First-principles data

compound & case & functional & remark & result \\
\hline
OH-terminated α-cristobalite SiO$_2$(101) with 4.9 single Si-OH groups per nm² & band of the symmetric C-H stretch of CH3 bonded to N (6 modes per cell) at the reacting site after the step Zn-O-H* + Hf(NMe2)4 → Zn-O-Hf(NMe2)3* + HNMe2 (earlier: ZnMe2 binds at O-H and loses Me as CH4, then H2O replaces the grafted group's Me with OH, releasing CH4), lateral cell size 1.6 nm² & rev-vdW-DF2 & such values missed their lab check in r2SCAN+rVV10; the product may have lower forms & intensity-weighted band center in the harmonic approximation 2866 cm-1 \\
CdTe & Cl-H pair (Cl$_{\mathrm{Te}}$–H$_{\mathrm{i}}$), charge 0, Cs symmetry, local vibrational mode: the 3rd highest of 4, a bend or wag of H across its bonds to Cd and Cd & HSE06 at r2SCAN's lattice & - & harmonic vibrational frequency (64-site supercell, single k-point) 443 cm-1 \\
α-Al$_2$O$_3$ & Si-O pair (Si$_{\mathrm{Al}}$–O$_{\mathrm{i}}$), charge -1, C1 symmetry, local vibrational mode: the highest of 2 & RPBE at r2SCAN's lattice & its lab check passed, but had no case like this & harmonic vibrational frequency (80-site supercell, single k-point) 975 cm-1 \\
GaN & Sc-N pair (Sc$_{\mathrm{Ga}}$–N$_{\mathrm{i}}$), charge +1, Cs symmetry, local vibrational mode: the 2nd highest of 2, in a phonon gap & RPBE at r2SCAN's lattice & its lab check passed, but had no case like this & ω$_{harm}$ 382 cm-1 \\
β-Si3N4(0001) with 6.0 NH2 and 6.0 NH per nm² & band of the bend of NH bonded to two Si (2 modes per cell) at the reacting site before the step N-H* + B2H6 → N-B2H5* + H2, 1.5 nm² cell & rev-vdW-DF2 & such values missed their lab check in r2SCAN+rVV10 & intensity-weighted band center in the harmonic approximation 1185 cm-1 \\
Ru(0001), with a quarter layer of O in hcp hollows (2×2) & band of the symmetric W-F stretch of F bonded to Ru and W (one mode per cell) at the reacting site after the step WF6 → WF5* + F*, 1.0 nm² cell & r2SCAN+rVV10 & such values missed their lab check in r2SCAN+rVV10; the product may have lower forms & harmonic vibrational wavenumber ν̃ 529 cm-1 \\
Ge & Sn-Li pair (Sn$_{\mathrm{Ge}}$–Li$_{\mathrm{i}}$), at the measured lattice, charge +1, C2v symmetry, local vibrational mode: the highest of 3 & RPBE & - & harmonic vibrational frequency (64-site supercell, single k-point) 375 cm-1 \\
hydrogen-terminated silicon (100)-(2×1) with one hydrogen atom at each end of every dimer & loss peak (mostly the Si-H stretch of SiH bonded to three Si) in the infrared difference spectrum (after less before, reacting groups only, field normal to the surface, 20 cm-1 line width) of the step Si-H* + Mo(NtBu)2(NMe2)2 → Si-Mo(NtBu)2(NMe2)* + HNMe2, lateral cell size 1.2 nm² & r2SCAN+rVV10 & the product may have lower forms & harmonic vibrational wavenumber ν̃ 2160 cm-1 \\